{"formula": "C1 Ge2 Si2 Sn1", "sg": "Imm2, No. 44", "case": "(100)-oriented surface, 5.4 Å thin film", "xc": "GGA-PBEsol", "surface energy [J/m2]": 0.8}
{"formula": "Br1 K1 P1 Ti1", "sg": "R3m, No. 160", "case": "(112̄0)-oriented surface, 5.7 Å thin film", "xc": "GGA-PBEsol", "remark": "doubtful: the cells may differ in a second way, such as a distortion that only some of them made, so their differences needn't come from the stated change", "surface energy [J/m2]": 0.3}
{"formula": "Al5 As1 P1 Sb3", "sg": "Cm, No. 8", "xc": "GGA-PBEsol", "density [g/cm³]": 3.874, "mean distance to the nearest neighbour [Å]": 2.494, "lattice constant a [Å]": 21.76, "lattice constant b [Å]": 4.192, "lattice constant c [Å]": 5.919, "β of the conventional cell [°]": 105.8}
{"formula": "Cd2 Hg1 Te3", "sg": "I4̄m2, No. 119", "case": "neutral cadmium self-interstitial, 30 atoms per supercell", "xc": "GGA-PBEsol", "largest shift of a host atom [Å]": 2.735}
{"formula": "Ag2 Al1 Ga1 Te4", "sg": "I4̄, No. 82", "xc": "WC", "transverse speed of sound in a polycrystal [km/s]": 1.653, "elastic Debye temperature [K]": 178.2}
{"formula": "SnSeTe", "sg": "P3m1", "xc": "GGA-PBE", "calculated band gap [eV]": 0.0}
{"formula": "Ag1 Cu3 Pt2", "sg": "Amm2, No. 38", "case": "(010)-oriented surface, 5.5 Å thin film", "xc": "r²SCAN", "remark": "doubtful: it includes the strain energy of another functional's geometry", "surface energy [J/m2]": 1.7}
{"formula": "Lu1 Nb1 S6", "sg": "Pm, No. 6", "case": "2D form, 2L", "xc": "LDA", "remark": "doubtful", "work function [eV]": 6.0}